Within r2SCAN, RbGaCr2O8 (C2/m) (temperature: 300) is found to have a lattice thermal conductivity anisotropy ratio κ_max/κ_min at room temperature (BTE, r2SCAN) of 2.96, a wave-like tunneling fraction of the lattice thermal conductivity at room temperature calculated with r2SCAN of 25 % and a r2SCAN BTE 4ph share of heat-carrying phonon scattering at room temperature of 29 %.
sodium lanthanum sulfide (NaLaS₂) (R3̄m, #166) (temperature: 300) was studied in r2SCAN, where its lattice thermal conductivity anisotropy ratio κ_max/κ_min at room temperature (BTE, r2SCAN) equals 2.22, its coherence fraction κ_C/(κ_P + κ_C) at room temperature from r2SCAN BTE calculations equals 3 % and its r2SCAN BTE 4ph share of heat-carrying phonon scattering at room temperature equals 12 %.
TiZn₂ON₂ (Cmc2₁, #36) was studied in r2SCAN, where its lattice thermal conductivity anisotropy ratio κ_max/κ_min at room temperature (BTE, r2SCAN) equals 1.62, its minimum principal component of κ_ph(300 K) from the BTE at the r²SCAN level equals 5.40 W/mK, its mean relative phonon linewidth at room temperature (BTE, r2SCAN) equals 2.0 %, its phonon thermal conductivity κ_ph in the direction where it is highest, from the Boltzmann equation with r2SCAN at room temperature equals 8.76 W/mK, its phonon mean free path at 50% cumulative lattice thermal conductivity at room temperature (BTE, r2SCAN) equals 42.1 nm and its κ_L (avg., isotopically pure, 300 K, r2SCAN-BTE) equals 6.76 W/mK.
Within r²SCAN+rVV10, ThLi₂Sb₂ (P3̄m1, #164) (temperature: 300, grain: 50) is found to have a lattice thermal conductivity anisotropy ratio κ_max/κ_min at room temperature (BTE, r2SCAN) of 1.73, a κ_L (avg., isotopically pure, 300 K, r2SCAN-BTE) of 8.43 W/mK, a coherence fraction κ_C/(κ_P + κ_C) at room temperature from r2SCAN BTE calculations of 1 %, a r2SCAN BTE 4ph share of heat-carrying phonon scattering at room temperature of 14 % and a κ_lat of a polycrystal with 50 nm grains normalised to the single-crystal value (vdW-corrected r2SCAN, T = 300 K) of 41 %.